Computed values

Q: What does r²SCAN molecular dynamics give for the recoil ejection of Br from the surface of Br/Cu(110) at a coverage of 8.4 atoms/nm² (kick along the outward normal to the Br atom, which has 2 Br-Cu bonds to the surface and is outermost, 0.72 nm² cell at 0 K, one trajectory after a recoil of 3.423 eV) (remark: may be off, as the trajectory didn't conserve energy well)?
A: The atomic-sphere magnetic moment of the Br at t = 21.04 fs is 0.00 μ_B, the atomic-sphere magnetic moment of the Br at t = 38.76 fs is 0.00 μ_B, the atomic-sphere magnetic moment of the Br at t = 63.13 fs is 0.00 μ_B, the atomic-sphere magnetic moment of the Br at t = 86.88 fs is 0.00 μ_B, the atomic-sphere magnetic moment of the Br at t = 120.6 fs is 0.00 μ_B and the atomic-sphere magnetic moment of the Br at t = 156.47 fs is 0.32 μ_B.

Task: estimate the r²SCAN molecular dynamics result for the recoil ejection of Br from the surface of hydroxylated α-Al2O3(0001), with 15.3 bridging OH per nm², then modified (OH replaced by Br: 0.7 per nm²) (kick along the outward normal to the Br atom, which has 1 Br-Al bond to the surface and is outermost, 1.37 nm² cell at 0 K, one trajectory after a recoil of 5.596 eV).
Answer: atomic-sphere magnetic moment of the Br at t = 14.8 fs 0.00 μ_B, atomic-sphere magnetic moment of the Br at t = 28.3 fs 0.00 μ_B, atomic-sphere magnetic moment of the Br at t = 43.3 fs 0.00 μ_B, atomic-sphere magnetic moment of the Br at t = 58.3 fs 0.00 μ_B and atomic-sphere magnetic moment of the Br at t = 74.8 fs 0.00 μ_B